Computed values

Calculations on hole carriers in CsCl-type IrSc with r2SCAN with spin–orbit coupling (remark: The undoped crystal's own electrons and holes change the coefficient by 10 μV/K or more up to 10²⁰ per cm³ at 300 K, up to 10²¹ at 600 K and up to 10²¹ at 900 K, and the second set's often at heavier doping and lower temperature too. Those values, of which some even have their sign reversed, hang on the overlap, and on giving electrons and holes the same relaxation time. HSE06 gives these bands no gap) yield a Seebeck coefficient at 600 K (doping 1e+18 per cm³) of 0 μV/K, a Seebeck coefficient at 600 K (doping 1e+19 per cm³) of 1 μV/K, a Seebeck coefficient at 600 K (doping 1e+20 per cm³) of 4 μV/K and a Seebeck coefficient at 600 K (doping 1e+21 per cm³) of 22 μV/K. With HSE06 with spin–orbit coupling, we obtain for holes in alpha-CaAlF5 (C2/c) (remark: The holes are so heavy that they may hop rather than move in bands, which the calculation assumes) a Seebeck coefficient at 600 K (doping 1e+18 per cm³) of 844 μV/K, a Seebeck coefficient at 600 K (doping 1e+19 per cm³) of 646 μV/K, a Seebeck coefficient at 600 K (doping 1e+20 per cm³) of 448 μV/K and a Seebeck coefficient at 600 K (doping 1e+21 per cm³) of 252 μV/K. Calculations on conduction electrons in cubic Cu<sub>3</sub>AsS<sub>4</sub> (P-43m, no. 215) with HSE06 with spin–orbit coupling yield a Seebeck coefficient at 600 K (doping 1e+18 per cm³) of 47 μV/K, a Seebeck coefficient at 600 K (doping 1e+19 per cm³) of 46 μV/K, a Seebeck coefficient at 600 K (doping 1e+20 per cm³) of 38 μV/K and a Seebeck coefficient at 600 K (doping 1e+21 per cm³) of -20 μV/K. With HSE06 with spin–orbit coupling, we obtain for hole carriers in triclinic ScPS<sub>4</sub> (P-1, no. 2) a Seebeck coefficient at 600 K (doping 1e+18 per cm³) of 697 μV/K, a Seebeck coefficient at 600 K (doping 1e+19 per cm³) of 499 μV/K, a Seebeck coefficient at 600 K (doping 1e+20 per cm³) of 304 μV/K and a Seebeck coefficient at 600 K (doping 1e+21 per cm³) of 131 μV/K. With HSE06 with spin–orbit coupling, we obtain for conduction electrons in orthorhombic MoYB<sub>4</sub> (Pbam, no. 55) a Seebeck coefficient at 600 K (doping 1e+18 per cm³) of -292 μV/K, a Seebeck coefficient at 600 K (doping 1e+19 per cm³) of -466 μV/K, a Seebeck coefficient at 600 K (doping 1e+20 per cm³) of -284 μV/K and a Seebeck coefficient at 600 K (doping 1e+21 per cm³) of -116 μV/K. Calculations on hole carriers in trigonal CdHgS<sub>2</sub> (P3m1, no. 156) with r2SCAN with spin–orbit coupling (remark: The undoped crystal's own electrons and holes change the coefficient by 10 μV/K or more up to 10¹⁸ per cm³ at 600 K and up to 10¹⁹ at 900 K, and the second set's often at heavier doping and lower temperature too. Those values, of which some even have their sign reversed, hang on the gap, and on giving electrons and holes the same relaxation time. r2SCAN usually makes a gap too narrow. HSE06 gives these bands a gap of 1.17 eV) yield a Seebeck coefficient at 600 K (doping 1e+18 per cm³) of 593 μV/K, a Seebeck coefficient at 600 K (doping 1e+19 per cm³) of 454 μV/K, a Seebeck coefficient at 600 K (doping 1e+20 per cm³) of 262 μV/K and a Seebeck coefficient at 600 K (doping 1e+21 per cm³) of 109 μV/K. Calculations on electrons in Sr5Ge3 (I4/mcm) with r2SCAN with spin–orbit coupling (remark: The undoped crystal's own electrons and holes change the coefficient by 10 μV/K or more up to 10²⁰ per cm³ at 300 K, up to 10²¹ at 600 K and up to 10²¹ at 900 K, and the second set's often at heavier doping and lower temperature too. Those values, of which some even have their sign reversed, hang on the overlap, and on giving electrons and holes the same relaxation time. r2SCAN can close a real gap. HSE06 gives these bands no gap) yield a Seebeck coefficient at 600 K (doping 1e+18 per cm³) of 7 μV/K, a Seebeck coefficient at 600 K (doping 1e+19 per cm³) of 7 μV/K, a Seebeck coefficient at 600 K (doping 1e+20 per cm³) of 3 μV/K and a Seebeck coefficient at 600 K (doping 1e+21 per cm³) of -40 μV/K. With r2SCAN with spin–orbit coupling, we obtain for hole carriers in wurtzite CdSe (remark: The undoped crystal's own electrons and holes change the coefficient by 10 μV/K or more up to 10¹⁸ per cm³ at 900 K, and the second set's often at heavier doping and lower temperature too. Those values hang on the gap, and on giving electrons and holes the same relaxation time. r2SCAN usually makes a gap too narrow. HSE06 gives these bands a gap of 1.45 eV) a Seebeck coefficient at 600 K (doping 1e+18 per cm³) of 612 μV/K, a Seebeck coefficient at 600 K (doping 1e+19 per cm³) of 415 μV/K, a Seebeck coefficient at 600 K (doping 1e+20 per cm³) of 225 μV/K and a Seebeck coefficient at 600 K (doping 1e+21 per cm³) of 90 μV/K. With HSE06 with spin–orbit coupling, we obtain for hole carriers in monoclinic TaScBa<sub>2</sub>S<sub>6</sub> (P2<sub>1</sub>/c, no. 14) a Seebeck coefficient at 600 K (doping 1e+18 per cm³) of 741 μV/K, a Seebeck coefficient at 600 K (doping 1e+19 per cm³) of 543 μV/K, a Seebeck coefficient at 600 K (doping 1e+20 per cm³) of 349 μV/K and a Seebeck coefficient at 600 K (doping 1e+21 per cm³) of 171 μV/K. Calculations on hole carriers in post-aragonite BaCO<sub>3</sub> with HSE06 with spin–orbit coupling yield a Seebeck coefficient at 600 K (doping 1e+18 per cm³) of 755 μV/K, a Seebeck coefficient at 600 K (doping 1e+19 per cm³) of 557 μV/K, a Seebeck coefficient at 600 K (doping 1e+20 per cm³) of 360 μV/K and a Seebeck coefficient at 600 K (doping 1e+21 per cm³) of 176 μV/K. With r2SCAN with spin–orbit coupling, we obtain for conduction electrons in orthorhombic BaTeS<sub>3</sub> (Pnma, no. 62) a Seebeck coefficient at 600 K (doping 1e+18 per cm³) of -666 μV/K, a Seebeck coefficient at 600 K (doping 1e+19 per cm³) of -468 μV/K, a Seebeck coefficient at 600 K (doping 1e+20 per cm³) of -271 μV/K and a Seebeck coefficient at 600 K (doping 1e+21 per cm³) of -93 μV/K. With r2SCAN with spin–orbit coupling, we obtain for conduction electrons in orthorhombic BiHSe<sub>2</sub>O<sub>6</sub> (Cmc2<sub>1</sub>, no. 36) a Seebeck coefficient at 600 K (doping 1e+18 per cm³) of -637 μV/K, a Seebeck coefficient at 600 K (doping 1e+19 per cm³) of -439 μV/K, a Seebeck coefficient at 600 K (doping 1e+20 per cm³) of -247 μV/K and a Seebeck coefficient at 600 K (doping 1e+21 per cm³) of -87 μV/K. With r2SCAN with spin–orbit coupling, we obtain for hole carriers in monoclinic Y<sub>2</sub>BaSi<sub>3</sub>O<sub>10</sub> (P2<sub>1</sub>/m, no. 11) (remark: The holes are so heavy that they may hop rather than move in bands, which the calculation assumes) a Seebeck coefficient at 600 K (doping 1e+18 per cm³) of 787 μV/K, a Seebeck coefficient at 600 K (doping 1e+19 per cm³) of 589 μV/K, a Seebeck coefficient at 600 K (doping 1e+20 per cm³) of 390 μV/K and a Seebeck coefficient at 600 K (doping 1e+21 per cm³) of 193 μV/K. Calculations on conduction electrons in monoclinic AsS<sub>2</sub> (C2, no. 5) with r2SCAN with spin–orbit coupling yield a Seebeck coefficient at 600 K (doping 1e+18 per cm³) of -650 μV/K, a Seebeck coefficient at 600 K (doping 1e+19 per cm³) of -454 μV/K, a Seebeck coefficient at 600 K (doping 1e+20 per cm³) of -268 μV/K and a Seebeck coefficient at 600 K (doping 1e+21 per cm³) of -122 μV/K. Calculations on hole carriers in rhombohedral ZnMg<sub>2</sub>TeO<sub>6</sub> (R3, no. 146) with r2SCAN with spin–orbit coupling yield a Seebeck coefficient at 600 K (doping 1e+18 per cm³) of 822 μV/K, a Seebeck coefficient at 600 K (doping 1e+19 per cm³) of 624 μV/K, a Seebeck coefficient at 600 K (doping 1e+20 per cm³) of 426 μV/K and a Seebeck coefficient at 600 K (doping 1e+21 per cm³) of 232 μV/K. Calculations on hole carriers in orthorhombic TiInCuS<sub>4</sub> (Imma, no. 74) with HSE06 with spin–orbit coupling yield a Seebeck coefficient at 600 K (doping 1e+18 per cm³) of 561 μV/K, a Seebeck coefficient at 600 K (doping 1e+19 per cm³) of 418 μV/K, a Seebeck coefficient at 600 K (doping 1e+20 per cm³) of 248 μV/K and a Seebeck coefficient at 600 K (doping 1e+21 per cm³) of 128 μV/K.